rearranged amorphous Si3N4 with F and NH, one impact of a neutral 25 eV Br atom, normal incidence, aimed 0.1 Å from the highest Si atom, on a line passing 0.69 Å from an F 0.6 Å above the top and 0.10 Å from an Si 0.8 Å below the top, slab at 0 K, depths below the host's highest atom, negative above it | r2SCAN molecular dynamics (remark: one trajectory, not a mean; a learned potential made the glass) | projectile KE after 46.8 fs 10.25 eV | projectile KE after 62.8 fs 3.47 eV | projectile KE after 103.3 fs 0.29 eV | projectile KE after 144.4 fs 0.23 eV | projectile KE after 185.3 fs 0.58 eV | projectile KE after 225.3 fs 0.66 eV
gas-phase reaction MoH2Cp2 + Si(CH3)(OSiH3)3 → MoH2(CH3)Cp + Si(OSiH3)3(cyclo[CHCHCHCHCH]), second reactant: a molecular model of a methyl; surface modeled: a low-k organosilicate | ωB97X-D3(BJ) | molar entropy of the transition structure for elementary step 1 of 2 on the singlet PES relative to the separated reactants (298 K, 1 bar) -208.7 J/(mol K) | ΔZPE‡ relative to separated reactants (singlet path, step 1 of 2) 5.9 kJ mol⁻¹
TiC (Fm-3m), K-on-Ti substitution, chemical potentials bounded by the elemental phases or spontaneous vacancy formation, competing compounds not considered | PBEsol on r2SCAN geometries (remark: not checked against measurements) | K impurity formation energy in the Ti-rich limit, referenced to bulk K 10.51 eV | K impurity formation energy in the C-rich limit, referenced to bulk K 9.84 eV
bare Co(0001) surface, ordered monolayer of the thiol C11H25NS (R-SH → RS* + ½ H2, R = 11-aminoundecyl), surface density 5.44 molecules per nm², 2 in each cell | rev-vdW-DF2 (remark: this kind of calculation missed its lab check) | film thickness from the topmost atom of the uncoated substrate to the topmost atom of the monolayer, ignoring hydrogen 16.0 angstrom
hydroxyl-covered (0001) face of alpha-Al2O3 bearing 15.3 bridged OH groups per square nanometre, C atom (in C4H10O2Si; bonded to 2 H, O and C; one of 2 alike) of the adsorbed product of the step O-H* + O-Si(OEt)3* → (O)2Si(OEt)2* + EtOH (earlier: Si(OEt)4 binds at O-H and loses OEt as EtOH), surface coverage 0.73 nm⁻² | PBEsol ΔSCF on r2SCAN+rVV10 geometries (remark: not checked against measurements; the product may have lower forms) | C 1s binding energy shift relative to the C bonded to 2 H, O and C in Si(OEt)4 vapor -0.90 eV
Cu (Fm-3m), (100) cleavage through a layer of substitutional Cd on Cu sites, cadmium sheet concentration 3.92/nm², equivalent to 1 in every 4 primitive planar cells, neutral supercell, split at an interlayer distance of 1.79 Å | r2SCAN meta-GGA | unrelaxed E_sep (opening δ = 0.25 Å) 0.222 J/m² | unrelaxed E_sep (opening δ = 0.45 Å) 0.586 J/m² | unrelaxed E_sep (opening δ = 0.56 Å) 0.808 J/m² | unrelaxed E_sep (opening δ = 0.65 Å) 0.990 J/m² | unrelaxed E_sep (opening δ = 0.9 Å) 1.466 J/m² | unrelaxed E_sep (opening δ = 1.4 Å) 2.178 J/m²
monoclinic Ga2O3, Li-on-Ga substitution adjacent to a Ti-on-Ga substitution, charge 0, spin 1/2, on the Ga site with 4 O at a mean 1.84 Å and the Ga site with 6 O at a mean 2.00 Å, about C1 symmetry, nucleus: Ti with 6 O at 1.75 to 2.21 Å, part of the defect, 4.52 Å from the atom with the most spin | DD-PBE0 on HSE06 geometries | ∫(ρ↑ − ρ↓) dV over the atom's Voronoi cell 0.000 electrons
aqueous cleavage of the Ti-N bond of Ti(OOH)(OH)2-NHTi(OH)3 (a cluster model of titanium nitride in peroxide) by OH⁻, 3 extra explicit H2O, [etchant] = 1 M, hydrolysis pathway | LC-ωPBE-D3(BJ)/SMD//B3LYP-D4 (remark: this method missed its lab check; includes the metal's uptake of water; the metal may hold too few waters; forms with a further bridge, which can be much lower, were left out) | ΔG(separated reactants → reactant complex) at 25 °C -43.2 kJ mol⁻¹
zinc-blende InP (F-43m), native In interstitial, spin state with total moment 0 μB for defect charge +3 and 1 μB for defect charge +2 | HISS (remark: such barriers missed their lab check, and real ones can be far lower) | classical e⁻ capture barrier (CCD curve crossing, q_initial = +3) 1.06 eV | Marcus electron-capture barrier, q = +3 0.60 eV | classical hole-capture energy barrier from the crossing of the configuration-coordinate curves, initial charge +2 0.43 eV | Marcus barrier for hole capture in charge state +2 0.49 eV
splitting of surface-bound AlH(CH3)2 into surface-bound Al(CH3)2 and H on the Al/Sc-terminated (111) face of Al3Sc already carrying 8.6 adsorbed chlorine atoms per square nanometer, 1.16 nm² of surface per periodic cell | harmonic transition-state theory on RPBE//rev-vdW-DF2 (remark: the layer rearranges into a higher form than its reference, and a lower one may exist; the saddle has no imaginary mode on a rigid slab) | log10 of the reverse rate constant in s⁻¹ at 300 °C, per site at unit coverages 6.2
a-InGaZnO4 (cooling rate 3 K/ps), In atom (bonded to 6 O at 2.12 to 2.30 Å), undefected host, quenched structure no. 6 | r2SCAN with semicore states (remark: such values missed their lab check, which had only other elements; a learned potential made the glass) | QCC C_Q for In-115 -132 MHz
gas-phase dissociative ionization e⁻ + As(NEt2)2(OH) → As(NEt2)2 + OH⁺ + 2 e⁻ | B2GP-PLYP-D3(BJ)//ωB97X-D3(BJ) (remark: not checked against measurements) | 0 K thermochemical threshold energy 16.52 eV
monoclinic HfO2 (P21/c), C on O's site next to Si on Hf's site, on the O site with 4 Hf neighbours at a mean 2.20 Å, net spin 0 μB at charge 0 and 1 μB at charge -1 | HSE06 hybrid DFT (remark: it has rearranged away from the named sites; one charge is never the lowest (negative U); a lower electronic state was found; one vibration describes it poorly; from an extrapolated curve; such values missed their lab check) | HR factor, q = -1, starting at the q = 0 geometry 76
hexagonal La2O3 (P-3m1), Al-on-La substitution adjacent to a missing O atom, charge +1, spin 1/2, on the O site with 6 La at a mean 2.73 Å, about Cs symmetry, nucleus: O with 1 Al at 1.80 Å and 3 La at 2.52 to 2.68 Å, 5.4 Å from the atom with the most spin, mean of 2 alike | DD-PBE0 on HSE06 geometries | isotropic hyperfine parameter a for ¹⁷O -7.41 MHz | anisotropic part b of the ¹⁷O hyperfine interaction (A∥ = a_iso + 2b) -1.43 MHz | ¹⁷O quadrupole coupling constant -1.54 MHz | ∫(ρ↑ − ρ↓) dV over the atom's Voronoi cell 0.042 electrons
interstitial H in amorphous In-Zn oxide (In:Zn = 2:1), 168-atom sample no. 4 | DD-PBE0 + transition-state theory with r2SCAN prefactors (remark: a learned potential made the glass; the activation energy is too high, to judge by measurements) | E_a(D) of the defect (q = +1, 100–400 °C) 1.14 eV | base-10 logarithm of the diffusivity prefactor D_0 in cm²/s in the +1 charge state, 100–400 °C -2.2
gas-phase insertion pathway from GeH4 + SiHCl to GeH3SiH2Cl | transition-state theory with Eckart tunneling on CCSD(T)//ωB97X-D3(BJ) (remark: the same calculation in ωB97M-V missed its lab check on rates; a lower saddle may exist; may be far slower at low pressure; its basis overbinds saddles with such heavy atoms, so the barrier is probably too low) | log₁₀ of the second-order rate constant (cm³ molecule⁻¹ s⁻¹) in the infinite-pressure limit at 100 °C -15.6 | log₁₀ of the second-order rate constant (cm³ molecule⁻¹ s⁻¹) in the infinite-pressure limit at 200 °C -15.0 | log₁₀ of the second-order rate constant (cm³ molecule⁻¹ s⁻¹) in the infinite-pressure limit at 300 °C -14.6 | log₁₀ of the second-order rate constant (cm³ molecule⁻¹ s⁻¹) in the infinite-pressure limit at 400 °C -14.3
amorphous Ga-Zn oxide (Ga:Zn = 1:1), O atom (bonded to 3 Ga; 2.84 Å from the defect) at an O vacancy holding one H (charge -1; as H on metal; the missing O was bonded to 1 Ga and 3 Zn; nearest metals Ga at 1.8 Å, Zn at 2.6 Å, Zn at 2.6 Å, Zn at 2.7 Å and Ga at 2.8 Å) | r2SCAN meta-GGA (remark: not checked against measurements; a learned potential made the glass; metals trap two of the electrons; includes a lasting rearrangement of the glass; without the cell's charged background, about 0.2 eV higher per unit of positive charge; with the core hole its sign may differ) | initial-state O 1s binding energy relative to the average for oxygen in the defect-free film 0.83 eV | initial-state ΔBE(O 1s) vs. the same atom without the defect 0.03 eV
HCOO adsorbed on CH2CHCH2-precovered Ir(211) with 1.8 CH2CHCH2 per nm², 1.09 nm² of surface per periodic cell | rev-vdW-DF2 | shortest O–Ir bond length between adsorbate and surface 2.08 angstrom | d(O–C) in the adsorbate 1.27 angstrom | d(C–H) in the adsorbate 1.10 angstrom
4H-SiC, Hg-on-Si substitution, 4H polytype, charge -1, spin 1/2, on the hexagonal site of Si, about C1 symmetry, nucleus: C with 3 Si at 1.84 to 1.85 Å and 1 Hg at 2.22 Å, with the most spin | r2SCAN on HSE06 geometries | ∫(ρ↑ − ρ↓) dV over the atom's Voronoi cell 0.378 electrons
*CH3NCH → *CH3NC + *H on the Al/Ru-terminated RuAl(110) facet | harmonic transition-state theory on RPBE//rev-vdW-DF2 | log10 k_fwd (s⁻¹) at 200 °C 10.8 | log10 k_fwd (s⁻¹) at 300 °C 11.5 | log10 k_fwd (s⁻¹) at 400 °C 12.0 | log10 of the reverse rate constant in s⁻¹ at 300 °C, per site at unit coverages 7.0
Fe (Im-3m), under uniaxial tension along [110], all other stress components relaxed | DFT (PBEsol) (remark: this method missed its lab check; functionals differ widely for this metal; in PBEsol an instability sets in before the peak) | ideal tensile strength σ_ideal at the first Cauchy stress maximum 38.3 GPa | theoretical strength as a fraction of the modulus of elasticity E 0.132
NiCl2* → NiCl* + Cl* step on Ni-terminated δ-Ni2Si(100), indexed with b < a < c, at an H precoverage of 11.5 nm⁻², 1.05 nm² of surface per periodic cell | rev-vdW-DF2 (remark: this method missed its lab check on clean surfaces' barriers) | reaction barrier measured from the adsorbed reactant 0.32 eV | transition-state energy relative to the gas-phase reactant -2.32 eV | change in transition-state energy from the clean surface, with both energies relative to the gas 1.34 eV
AB-type thermal ALD of Rh on the Rh(100) substrate with Rh(acac)(cod) (A) and HCOOH (B), doses: 10 Pa for 2 s then 100 Pa for 10 s, with 5 s purges, acac: acetylacetonate, cod: 1,5-cyclooctadiene | a mean-field microkinetic model on RPBE//rev-vdW-DF2 (worse than guessing on published processes) (remark: this model missed its lab check; the model has no sink for the precursor's carbon, so any that stays limits growth; no growth of Rh; that may be false, as this functional puts deposition too far uphill) | net growth per cycle (GPC) of Rh at 100 °C 0.00 atoms/nm² | net growth per cycle (GPC) of Rh at 200 °C 0.00 atoms/nm² | net growth per cycle (GPC) of Rh at 300 °C 0.00 atoms/nm² | net growth per cycle (GPC) of Rh at 400 °C 0.025 atoms/nm²
OsAl (Pm-3m), free-standing 3.03 nm thick (111) film, 35 atomic layers, both faces Al-terminated | r2SCAN meta-GGA (remark: not checked against measurements) | energy per atom relative to the bulk crystal at 0 K (excess atoms referenced to Al metal) 0.124 eV atom⁻¹ | surface energy per nominal area at 0 K (excess atoms referenced to Al metal) 2.23 J/m²